First-principles data

Task: estimate the HSEsol result for the (010) surface of BaAg2SnS4 in I222 (3.6 Å film).
Answer: ionization potential 6.59 eV

Task: estimate the r²SCAN result for Sc substituting for Hf in HfMo2 in Fd-3m (25% Sc).
Answer: density of states within about 0.4 eV of the Fermi level 0.642 states/eV per atom

Q: What does GGA-PBEsol give for the (110) surface of NaSi2N3 in Cmc21 (4.8 Å film)?
A: The ionization potential is 4.25 eV.

Task: estimate the LDA result for a 2D form of Zn2NCl in P3m1 (1 layer) (remark: doubtful).
Answer: ionization potential 4.38 eV

Q: What does GGA-PBE give for a neutral vacancy on the In sublattice (site 5 of 6) in In6As5Sb in Pm (24-atom cell, from the pure elements) (remark: doubtful)?
A: The formation energy is 3.10 eV.

Task: estimate the PET-MAD-S 1.6 (machine-learned potential) result for Ca4PAsI2 in C2/m.
Answer: shear modulus (Hill average) 21.19 GPa and Young's modulus (Hill average) 52.66 GPa

Q: What does GGA-PBEsol give for SiO2 in P6322?
A: The calculated widest gap near the Fermi level is 5.514 eV and the calculated gap between filled and empty levels is 5.514 eV.
In experiments on SiO2 (phase not stated), the band gap is 9.0 eV (indirect).

Q: What does PBE+D3 give for GeSiO4 in Pc (remark: doubtful: it includes the strain energy of another functional's geometry)?
A: The formation energy is -2.12 eV per atom.

Q: What does r²SCAN give for an Ag substitutional on Pt in Mo6IrPt in Pm-3 (1 in 4) (remark: doubtful: the average over energy may be far from the value at the Fermi level itself, and can even change the other way)?
A: The density of states within about 0.4 eV of the Fermi level is 1.013 states/eV per atom.

Q: What does rev-vdW-DF2 give for a 2D form of MoSeTe in Cm (1 layer) (remark: doubtful)?
A: The ionization potential is 4.99 eV.

Q: What does r²SCAN give for a neutral Cd vacancy in MgCd2STe2 in I-4m2 (30-atom cell)?
A: The calculated widest gap near the Fermi level is 1.169 eV and the calculated gap between filled and empty levels is 1.169 eV.

Task: estimate the MEAM (force field) result for MnFeNi2 in P4mm.
Answer: elastic constant C44 76.44 GPa, Poisson's ratio (Hill average) 0.340, longitudinal speed of sound in a polycrystal 5.475 km/s, transverse speed of sound in a polycrystal 2.698 km/s and elastic Debye temperature 398.8 K

Task: estimate the PBE+D3(BJ) result for a Cl substitutional on S in InGaSSe in Cm (1 in 9) (remark: doubtful).
Answer: substitution energy 0.33 eV

Task: estimate the GGA-PBEsol result for a (0001)-oriented surface of W4Mo in R-3m (9.1 Å film).
Answer: surface energy 3.90 J/m²

Task: estimate the GGA-PBE result for a (010)-oriented surface of Sc2GaN3 in Immm (6.7 Å film).
Answer: electron affinity 3.10 eV

Q: What does GGA-PBE give for the (100) surface of ZrTiO4 in Pmn21 (5.8 Å film) (remark: doubtful: it includes the strain energy of another functional's geometry)?
A: The surface energy is 0.30 J/m².